the reaction N2H4* → 2 NH2* on Mo(110) precovered with 5.3 Cl per nm² (1.12 nm² cell) was studied in harmonic transition-state theory on optB88-vdW//rev-vdW-DF2 (remark: the same calculation in rev-vdW-DF2 missed its lab check on clean surfaces' barriers; the layer rearranges into a higher form than its reference, and a lower one may exist), where its log10(kf/s⁻¹) at 200 °C equals 11.5, its log10(kf/s⁻¹) at 300 °C equals 11.8, its log10(kf/s⁻¹) at 400 °C equals 12.1 and its log10 of the reverse reaction rate per site in s⁻¹ at unit coverages and 300 °C equals -8.6.